KLa2OsO6 in P21/c / r²SCAN / mean Bader basin volume V_Bader of K: 16.6 Å³ / mean Bader basin volume V_Bader of La: 19.2 Å³ / mean Bader basin volume V_Bader of Os: 10.8 Å³ / mean Bader basin volume V_Bader of O: 14.0 Å³
CsBr₂F in P4/mmm / r2SCAN+rVV10 / mean Bader basin volume V_Bader of Cs: 35.9 Å³ / mean Bader basin volume V_Bader of Br: 36.3 Å³ / mean Bader basin volume V_Bader of F: 14.4 Å³
Na₅Au₃ in I4/mcm / r²SCAN / mean Bader basin volume V_Bader of Na: 10.2 Å³ / mean Bader basin volume V_Bader of Au: 44.4 Å³
YIr₂GaSi in P4/nmm / r²SCAN / mean Bader basin volume V_Bader of Y: 14.5 Å³ / mean Bader basin volume V_Bader of Ir: 23.8 Å³ / mean Bader basin volume V_Bader of Ga: 13.7 Å³ / mean Bader basin volume V_Bader of Si: 9.8 Å³
Zn₇Ga₃ in P1̄ / r²SCAN / mean Bader basin volume V_Bader of Zn: 15.1 Å³ / mean Bader basin volume V_Bader of Ga: 17.3 Å³
Y₂RhIrGe₂ in Pmc2₁ / r²SCAN / mean Bader basin volume V_Bader of Y: 14.8 Å³ / mean Bader basin volume V_Bader of Rh: 21.6 Å³ / mean Bader basin volume V_Bader of Ir: 24.3 Å³ / mean Bader basin volume V_Bader of Ge: 18.4 Å³
LaIr₄In in F4̄3m / r²SCAN / mean Bader basin volume V_Bader of La: 18.1 Å³ / mean Bader basin volume V_Bader of Ir: 18.6 Å³ / mean Bader basin volume V_Bader of In: 16.7 Å³
Hf3NiIr2Al3 in P-62m / r²SCAN / mean Bader basin volume V_Bader of Hf: 13.3 Å³ / mean Bader basin volume V_Bader of Ni: 24.5 Å³ / mean Bader basin volume V_Bader of Ir: 28.0 Å³ / mean Bader basin volume V_Bader of Al: 9.2 Å³
BaInGe₂ in Pnma / r²SCAN / mean Bader basin volume V_Bader of Ba: 28.5 Å³ / mean Bader basin volume V_Bader of In: 28.2 Å³ / mean Bader basin volume V_Bader of Ge: 28.0 Å³
SnSbSe in R-3m / r2SCAN+rVV10 / mean Bader basin volume V_Bader of Sn: 24.2 Å³ / mean Bader basin volume V_Bader of Sb: 29.8 Å³ / mean Bader basin volume V_Bader of Se: 35.3 Å³
Rb₂Pd₃S₄ in Fmmm / r²SCAN / mean Bader basin volume V_Bader of Rb: 28.5 Å³ / mean Bader basin volume V_Bader of Pd: 19.4 Å³ / mean Bader basin volume V_Bader of S: 27.4 Å³
KCuF3 in P4/mbm / r2SCAN+U / mean Bader basin volume V_Bader of K: 17.8 Å³ / mean Bader basin volume V_Bader of Cu: 8.7 Å³ / mean Bader basin volume V_Bader of F: 13.4 Å³
MgPdPt4As in P4/mmm / r²SCAN / mean Bader basin volume V_Bader of Mg: 5.1 Å³ / mean Bader basin volume V_Bader of Pd: 16.8 Å³ / mean Bader basin volume V_Bader of Pt: 19.1 Å³ / mean Bader basin volume V_Bader of As: 12.5 Å³
Sr₃Pd₂Sb₃ in Cmcm / r2SCAN+rVV10 / mean Bader basin volume V_Bader of Sr: 19.9 Å³ / mean Bader basin volume V_Bader of Pd: 25.5 Å³ / mean Bader basin volume V_Bader of Sb: 34.3 Å³
Hg₅In₄Cl₄ in C2/m / r2SCAN+rVV10 / mean Bader basin volume V_Bader of Hg: 29.4 Å³ / mean Bader basin volume V_Bader of In: 22.9 Å³ / mean Bader basin volume V_Bader of Cl: 29.6 Å³
Mg₅AuGa₄ in P4/mmm / r²SCAN / mean Bader basin volume V_Bader of Mg: 6.4 Å³ / mean Bader basin volume V_Bader of Au: 31.6 Å³ / mean Bader basin volume V_Bader of Ga: 30.1 Å³
C18H22CuN4O8S2 in P-1 / r2SCAN+rVV10 / mean Bader basin volume V_Bader of N: 12.5 Å³ / mean Bader basin volume V_Bader of H: 5.0 Å³ / mean Bader basin volume V_Bader of Cu: 10.8 Å³ / mean Bader basin volume V_Bader of C: 9.2 Å³ / mean Bader basin volume V_Bader of O: 17.2 Å³ / mean Bader basin volume V_Bader of S: 5.0 Å³
AuInI₄ in I4̄ / r2SCAN+rVV10 / mean Bader basin volume V_Bader of Au: 29.1 Å³ / mean Bader basin volume V_Bader of In: 21.7 Å³ / mean Bader basin volume V_Bader of I: 45.6 Å³
FeRhPt₂ in P4/mmm / r²SCAN / mean Bader basin volume V_Bader of Fe: 9.9 Å³ / mean Bader basin volume V_Bader of Rh: 13.9 Å³ / mean Bader basin volume V_Bader of Pt: 16.8 Å³
Ca₄Zn in P4̄2₁c / r²SCAN / mean Bader basin volume V_Bader of Ca: 24.9 Å³ / mean Bader basin volume V_Bader of Zn: 72.7 Å³
Ca2CuZn2P3 in P63/mmc / r²SCAN / mean Bader basin volume V_Bader of Ca: 13.2 Å³ / mean Bader basin volume V_Bader of Cu: 15.8 Å³ / mean Bader basin volume V_Bader of Zn: 14.0 Å³ / mean Bader basin volume V_Bader of P: 26.5 Å³
BiCu₂O₂(AsO₄) in Pnma / r2SCAN+U / mean Bader basin volume V_Bader of Bi: 18.5 Å³ / mean Bader basin volume V_Bader of Cu: 10.7 Å³ / mean Bader basin volume V_Bader of As: 7.4 Å³ / mean Bader basin volume V_Bader of O: 12.8 Å³
Ca6MgIn5 in Cmmm / r²SCAN / mean Bader basin volume V_Bader of Ca: 15.9 Å³ / mean Bader basin volume V_Bader of Mg: 27.4 Å³ / mean Bader basin volume V_Bader of In: 43.9 Å³
Na₃Y₃NpTe₈ in R3̄m / r2SCAN+rVV10 / mean Bader basin volume V_Bader of Na: 10.1 Å³ / mean Bader basin volume V_Bader of Y: 16.4 Å³ / mean Bader basin volume V_Bader of Np: 22.2 Å³ / mean Bader basin volume V_Bader of Te: 48.9 Å³
BiAuS2 in P1 / r2SCAN+rVV10 / mean Bader basin volume V_Bader of Bi: 23.3 Å³ / mean Bader basin volume V_Bader of Au: 24.1 Å³ / mean Bader basin volume V_Bader of S: 27.8 Å³
LiZrCoSn in F-43m / r²SCAN / mean Bader basin volume V_Bader of Li: 3.1 Å³ / mean Bader basin volume V_Bader of Zr: 15.6 Å³ / mean Bader basin volume V_Bader of Co: 18.0 Å³ / mean Bader basin volume V_Bader of Sn: 24.7 Å³
Sc₂MnPdC in P4/mmm / r²SCAN / mean Bader basin volume V_Bader of Sc: 10.7 Å³ / mean Bader basin volume V_Bader of Mn: 14.4 Å³ / mean Bader basin volume V_Bader of Pd: 28.6 Å³ / mean Bader basin volume V_Bader of C: 13.9 Å³
Sc₃GaN in Cmcm / r²SCAN / mean Bader basin volume V_Bader of Sc: 12.6 Å³ / mean Bader basin volume V_Bader of Ga: 31.8 Å³ / mean Bader basin volume V_Bader of N: 15.1 Å³
NaMnUSe4 in Imma / r2SCAN+rVV10 / mean Bader basin volume V_Bader of Na: 9.4 Å³ / mean Bader basin volume V_Bader of Mn: 12.1 Å³ / mean Bader basin volume V_Bader of U: 20.6 Å³ / mean Bader basin volume V_Bader of Se: 34.3 Å³
ZrAs2 in P4/nmm / r²SCAN / mean Bader basin volume V_Bader of Zr: 13.7 Å³ / mean Bader basin volume V_Bader of As: 22.0 Å³
Cr₅Ge₃ in I4/mcm / r²SCAN / mean Bader basin volume V_Bader of Cr: 12.2 Å³ / mean Bader basin volume V_Bader of Ge: 18.9 Å³
Fe(H₂PO₄)₂·2H₂O in P2₁/c / r2SCAN+U+rVV10 / mean Bader basin volume V_Bader of Fe: 9.7 Å³ / mean Bader basin volume V_Bader of H: 1.4 Å³ / mean Bader basin volume V_Bader of P: 2.8 Å³ / mean Bader basin volume V_Bader of O: 16.1 Å³